Relaxed structures from a DFT study of interstitial N at the metastable form of the coincidence interface of IrAl(110) with O-terminated α-quartz SiO2(0001)

They can include metastable forms and reference structures, such as a clean host or a free molecule. Learned potentials proposed many of the starting structures, and made any amorphous part.

A slab (Al63Ir63NO72Si30), relaxed in r2SCAN with the first 38 atoms held:
229
Lattice="0 8.4671 0 -14.9678 0 0 0 0 36.99" pbc="T T F"
Si -12.256 1.557 15.006
Si -9.775 5.786 15.06
Si -14.774 5.717 15.226
Si -7.332 1.705 15.258
Si -2.222 1.683 15.301
Si -4.748 5.97 15.283
O -13.635 0.93 15.491
O -1.036 4.882 15.821
O -11.019 5.281 15.92
O -5.954 1.797 16.132
O -8.52 5.962 16.1
O -3.39 6.124 16.163
O -8.517 1.455 16.341
O -11.308 1.643 16.339
O -3.344 1.231 16.429
O -0.981 1.627 16.401
O -5.862 5.511 16.428
O -13.757 5.891 16.5
Al -14.227 0.885 17.113
Al -2.142 5.131 17.144
Al -4.931 0.855 17.307
Al -7.631 5.021 17.32
Al -10.831 0.613 17.726
Al -10.921 5.033 17.654
Al -1.972 0.691 17.846
Al -7.91 0.736 17.88
Al -13.835 4.81 17.919
Ir -12.252 2.88 18.032
Al -4.904 4.964 17.968
Ir -9.26 7.102 18.038
Ir -6.34 2.924 18.108
Ir -0.523 2.973 18.095
Ir -9.247 3.054 18.079
Ir -3.344 3.057 18.126
Ir -12.515 7.248 18.087
Ir -3.443 7.165 18.106
Ir -0.326 7.245 18.101
Ir -6.288 7.28 18.102
O -8.827 2.95 6.508
O -11.394 7.229 6.536
O -6.11 7.231 6.503
O -13.982 2.893 6.639
O -3.606 3.05 6.624
O -1.387 7.3 6.615
O -4.646 2.228 7.545
O -7.117 6.483 7.521
O -9.703 2.216 7.649
O -12.215 6.389 7.644
O -2.302 6.431 7.62
O -14.852 2.111 7.751
Si -8.731 3.463 8.039
Si -6.171 7.696 8.05
Si -11.306 7.662 8.092
Si -13.902 3.36 8.186
Si -3.755 3.426 8.188
Si -1.389 7.649 8.194
O -6.81 0.615 8.499
O -9.349 4.848 8.512
O -12.014 0.506 8.649
O -14.56 4.72 8.69
O -4.458 4.768 8.682
O -2.091 0.487 8.779
O -7.459 3.128 8.976
O -9.995 7.359 8.987
O -12.625 3.031 9.113
O -5.006 7.325 9.103
O -0.152 7.267 9.155
O -2.623 3.029 9.269
Si -6.964 1.738 9.639
Si -9.469 5.979 9.652
Si -12.073 1.658 9.774
Si -14.565 5.89 9.798
Si -4.512 5.942 9.78
Si -2.115 1.631 9.909
O -10.606 1.93 10.391
O -5.559 2.006 10.402
O -13.081 6.163 10.366
O -8.036 6.237 10.365
O -3.056 6.185 10.44
O -0.653 1.862 10.548
O -8.056 1.228 10.712
O -10.541 5.473 10.751
O -13.096 1.182 10.94
O -0.59 5.443 11.008
O -5.551 5.528 10.951
O -3.149 1.18 11.078
Si -9.487 1.392 11.43
Si -11.979 5.677 11.45
Si -7.046 5.704 11.531
Si -4.633 1.498 11.63
Si -2.057 5.717 11.625
Si -14.518 1.445 11.659
O -9.904 8.417 12.015
O -12.435 4.271 12.087
O -7.542 4.274 12.09
O -5.277 0.184 12.306
O -2.623 4.382 12.339
O -0.018 0.108 12.433
O -9.354 2.454 12.638
O -11.879 6.8 12.604
O -14.397 2.651 12.724
O -1.998 6.881 12.74
O -4.548 2.642 12.771
O -7.026 6.759 12.762
Si -10.858 7.892 13.214
Si -13.34 3.73 13.31
Si -8.477 3.651 13.254
Si -6.182 7.949 13.444
Si -3.588 3.736 13.456
Si -1.028 7.92 13.505
O -11.647 0.683 13.802
O -9.444 4.784 13.837
O -14.137 4.96 13.961
O -7.188 0.519 14.159
O -1.986 0.582 14.169
O -4.54 4.838 14.159
O -12.412 3.055 14.428
O -9.993 7.245 14.399
O -7.553 3.095 14.464
O -2.668 3.043 14.599
O -5.19 7.35 14.588
O -0.244 7.177 14.691
Ir -9.371 0.672 20.047
Al -13.836 2.772 19.978
Al -10.834 2.798 20.023
Ir -12.357 4.909 20.045
Al -10.861 7.023 19.958
Al -1.871 7.027 20.027
Ir -12.336 0.681 20.073
Ir -6.379 0.695 20.108
Ir -3.387 0.687 20.081
Ir -0.399 0.721 20.088
Al -7.858 2.808 20.067
Al -4.87 2.786 20.086
Al -1.9 2.82 20.118
Ir -9.374 4.924 20.075
Ir -6.382 4.922 20.091
Ir -3.371 4.943 20.13
Ir -0.377 4.914 20.073
Al -13.87 7.049 20.096
Al -7.859 7.018 20.055
Al -4.878 7.05 20.11
Al -13.843 0.7 22.127
Al -10.874 0.688 22.126
Al -7.869 0.689 22.148
Al -1.894 0.698 22.137
Al -13.864 4.917 22.116
Al -10.848 4.921 22.121
Al -7.887 4.922 22.148
Al -4.878 0.694 22.166
Ir -12.355 2.809 22.166
Ir -9.365 2.787 22.182
Ir -6.374 2.803 22.211
Ir -3.392 2.804 22.212
Ir -0.378 2.798 22.196
Al -4.884 4.923 22.151
Al -1.868 4.925 22.16
Ir -12.35 7.021 22.165
Ir -9.375 7.044 22.175
Ir -6.383 7.032 22.197
Ir -3.372 7.039 22.205
Ir -0.393 7.051 22.178
Ir -12.353 4.912 24.244
Ir -12.356 0.684 24.253
Ir -9.372 0.683 24.273
Ir -6.372 0.675 24.284
Ir -3.382 0.685 24.283
Ir -0.385 0.683 24.265
Al -13.856 2.803 24.298
Al -10.858 2.798 24.295
Al -7.85 2.801 24.316
Al -1.895 2.803 24.312
Ir -9.369 4.913 24.269
Ir -6.378 4.919 24.272
Ir -3.383 4.911 24.266
Ir -0.378 4.92 24.258
Al -13.859 7.036 24.259
Al -10.864 7.038 24.286
Al -7.883 7.036 24.301
Al -4.874 7.034 24.293
Al -1.875 7.037 24.311
Al -4.884 2.8 24.368
Ir -12.382 7.049 26.338
Ir -3.391 7.031 26.343
Al -13.865 0.708 26.374
Al -10.869 0.693 26.431
Al -7.88 0.684 26.389
Al -4.881 0.708 26.448
Al -1.86 0.687 26.379
Ir -12.343 2.793 26.359
Ir -9.348 2.801 26.384
Ir -6.397 2.813 26.431
Ir -3.364 2.814 26.433
Ir -0.404 2.838 26.374
Al -13.819 4.911 26.373
Al -10.881 4.922 26.381
Al -7.873 4.928 26.399
Al -4.865 4.908 26.399
Al -1.9 4.934 26.371
Ir -9.396 7.048 26.375
Ir -6.362 7.027 26.352
Ir -0.341 7.021 26.37
Ir -6.442 0.597 28.41
Ir -3.322 0.56 28.397
Ir -0.35 0.673 28.369
Ir -12.389 4.79 28.447
Ir -0.374 4.945 28.388
Ir -9.368 5.019 28.415
Ir -6.382 4.966 28.415
Ir -3.328 5.009 28.434
Ir -9.403 0.588 28.487
Ir -12.362 0.839 28.484
Al -13.97 2.793 28.633
Al -10.717 2.875 28.598
Al -11.054 6.968 28.555
Al -7.844 7.047 28.593
Al -4.882 7.034 28.635
Al -1.819 7.063 28.584
Ir -13.814 7.119 28.774
Ir -1.83 2.717 28.933
Al -4.804 2.944 28.908
Ir -7.941 2.75 28.994
Al -7.863 4.678 30.342
Al -10.904 0.659 30.383
Al -1.858 4.591 30.378
Al -13.856 5.381 30.386
Al -6.463 1.746 30.58
Al -3.235 1.688 30.581
N -4.839 2.393 30.88

A slab (Al63Ir63O72Si30), relaxed in r2SCAN with the first 38 atoms held:
228
Lattice="0 8.4671 0 -14.9678 0 0 0 0 36.99" pbc="T T F"
Si -12.256 1.557 15.006
Si -9.775 5.786 15.06
Si -14.774 5.717 15.226
Si -7.332 1.705 15.258
Si -2.222 1.683 15.301
Si -4.748 5.97 15.283
O -13.635 0.93 15.491
O -1.036 4.882 15.821
O -11.019 5.281 15.92
O -5.954 1.797 16.132
O -8.52 5.962 16.1
O -3.39 6.124 16.163
O -8.517 1.455 16.341
O -11.308 1.643 16.339
O -3.344 1.231 16.429
O -0.981 1.627 16.401
O -5.862 5.511 16.428
O -13.757 5.891 16.5
Al -14.227 0.885 17.113
Al -2.142 5.131 17.144
Al -4.931 0.855 17.307
Al -7.631 5.021 17.32
Al -10.831 0.613 17.726
Al -10.921 5.033 17.654
Al -1.972 0.691 17.846
Al -7.91 0.736 17.88
Al -13.835 4.81 17.919
Ir -12.252 2.88 18.032
Al -4.904 4.964 17.968
Ir -9.26 7.102 18.038
Ir -6.34 2.924 18.108
Ir -0.523 2.973 18.095
Ir -9.247 3.054 18.079
Ir -3.344 3.057 18.126
Ir -12.515 7.248 18.087
Ir -3.443 7.165 18.106
Ir -0.326 7.245 18.101
Ir -6.288 7.28 18.102
O -8.827 2.95 6.514
O -11.395 7.229 6.542
O -6.112 7.229 6.51
O -13.983 2.894 6.646
O -3.607 3.049 6.63
O -1.388 7.3 6.622
O -7.117 6.481 7.529
O -4.647 2.227 7.552
O -12.216 6.389 7.65
O -2.302 6.43 7.627
O -9.702 2.215 7.655
O -14.853 2.111 7.756
Si -8.731 3.463 8.045
Si -11.307 7.662 8.097
Si -6.171 7.695 8.056
Si -13.903 3.36 8.193
Si -3.756 3.426 8.195
Si -1.39 7.649 8.201
O -6.811 0.614 8.505
O -9.35 4.848 8.518
O -12.014 0.507 8.654
O -14.563 4.719 8.698
O -4.459 4.768 8.689
O -2.093 0.487 8.785
O -7.459 3.129 8.981
O -9.996 7.358 8.993
O -12.627 3.031 9.12
O -5.005 7.326 9.108
O -0.153 7.267 9.161
O -2.624 3.03 9.276
Si -6.964 1.738 9.644
Si -9.469 5.979 9.658
Si -12.074 1.658 9.779
Si -14.566 5.891 9.804
Si -4.512 5.943 9.786
Si -2.115 1.631 9.914
O -10.607 1.931 10.395
O -5.559 2.006 10.406
O -13.081 6.164 10.37
O -8.037 6.237 10.369
O -3.055 6.186 10.444
O -0.652 1.863 10.552
O -8.055 1.228 10.717
O -10.541 5.472 10.757
O -13.096 1.181 10.945
O -0.589 5.445 11.016
O -5.55 5.531 10.957
O -3.148 1.181 11.085
Si -9.488 1.391 11.433
Si -11.98 5.676 11.454
Si -7.046 5.703 11.535
Si -4.633 1.497 11.634
Si -2.058 5.715 11.63
Si -14.519 1.443 11.662
O -9.905 8.415 12.016
O -12.437 4.269 12.088
O -7.542 4.272 12.091
O -5.277 0.181 12.308
O -2.625 4.378 12.339
O -0.021 0.105 12.432
O -9.355 2.452 12.642
O -11.88 6.798 12.609
O -14.398 2.648 12.73
O -2.001 6.877 12.748
O -4.55 2.64 12.776
O -7.028 6.758 12.767
Si -10.859 7.891 13.216
Si -13.341 3.729 13.312
Si -8.478 3.65 13.255
Si -6.183 7.948 13.446
Si -3.589 3.735 13.458
Si -1.03 7.918 13.507
O -11.647 0.684 13.802
O -9.444 4.784 13.837
O -14.137 4.96 13.961
O -7.189 0.519 14.159
O -1.987 0.582 14.169
O -4.54 4.839 14.159
O -12.411 3.056 14.43
O -9.993 7.246 14.4
O -7.553 3.096 14.466
O -2.668 3.043 14.601
O -5.19 7.351 14.59
O -0.244 7.178 14.693
Ir -9.373 0.671 20.048
Al -13.834 2.77 19.976
Al -10.836 2.797 20.022
Ir -12.357 4.909 20.047
Al -10.861 7.022 19.959
Al -1.87 7.025 20.027
Ir -12.336 0.679 20.075
Ir -6.38 0.694 20.108
Ir -3.386 0.686 20.081
Ir -0.397 0.719 20.089
Al -7.86 2.807 20.065
Al -4.87 2.785 20.082
Al -1.898 2.818 20.115
Ir -9.376 4.923 20.075
Ir -6.383 4.921 20.091
Ir -3.371 4.942 20.13
Ir -0.375 4.914 20.074
Al -13.87 7.048 20.097
Al -7.86 7.016 20.056
Al -4.878 7.049 20.11
Al -13.841 0.697 22.132
Al -10.876 0.685 22.131
Al -7.873 0.686 22.146
Al -1.89 0.694 22.136
Al -13.861 4.916 22.119
Al -10.85 4.921 22.124
Al -7.89 4.923 22.146
Al -4.883 4.924 22.15
Al -4.877 0.69 22.166
Ir -12.355 2.808 22.17
Ir -9.37 2.785 22.179
Ir -6.375 2.801 22.206
Ir -3.39 2.802 22.207
Ir -0.371 2.796 22.193
Al -1.865 4.926 22.158
Ir -12.35 7.02 22.169
Ir -9.377 7.043 22.178
Ir -6.383 7.031 22.199
Ir -3.371 7.038 22.206
Ir -0.391 7.049 22.181
Ir -12.356 0.683 24.262
Ir -9.373 0.68 24.278
Ir -6.376 0.673 24.283
Ir -3.377 0.68 24.283
Ir -0.383 0.679 24.272
Al -13.853 2.801 24.306
Al -10.859 2.797 24.302
Al -7.873 2.799 24.287
Al -4.884 2.798 24.339
Al -1.87 2.8 24.282
Ir -12.353 4.912 24.252
Ir -9.373 4.916 24.271
Ir -6.383 4.917 24.271
Ir -3.378 4.911 24.264
Ir -0.373 4.92 24.26
Al -13.856 7.036 24.265
Al -10.867 7.038 24.292
Al -7.884 7.035 24.304
Al -4.874 7.032 24.294
Al -1.874 7.034 24.315
Ir -12.383 7.049 26.348
Al -13.868 0.709 26.392
Al -10.865 0.695 26.443
Al -7.873 0.683 26.41
Al -4.879 0.687 26.433
Al -1.866 0.681 26.402
Ir -12.343 2.792 26.367
Ir -9.34 2.805 26.382
Ir -6.411 2.81 26.387
Ir -3.342 2.81 26.378
Ir -0.412 2.838 26.377
Al -13.822 4.908 26.387
Al -10.88 4.921 26.394
Al -7.875 4.931 26.407
Al -4.867 4.921 26.387
Al -1.897 4.936 26.383
Ir -9.394 7.047 26.379
Ir -6.364 7.029 26.364
Ir -3.388 7.027 26.358
Ir -0.343 7.017 26.376
Ir -3.371 0.578 28.438
Ir -0.37 0.672 28.386
Al -4.841 2.87 28.422
Ir -0.387 4.942 28.405
Ir -9.355 5.019 28.426
Ir -6.379 4.97 28.427
Ir -3.344 4.997 28.448
Ir -9.378 0.595 28.496
Ir -6.394 0.623 28.453
Ir -12.355 0.84 28.498
Ir -12.392 4.79 28.457
Al -13.982 2.788 28.637
Al -10.705 2.88 28.599
Al -11.05 6.97 28.562
Al -7.837 7.06 28.595
Al -1.837 7.067 28.585
Al -4.88 7.029 28.682
Ir -13.82 7.121 28.778
Ir -1.859 2.715 28.934
Ir -7.913 2.752 29.009
Al -10.878 0.671 30.386
Al -1.847 4.567 30.401
Al -7.879 4.675 30.365
Al -13.857 5.387 30.392
Al -3.487 1.848 30.566
Al -6.231 1.879 30.577
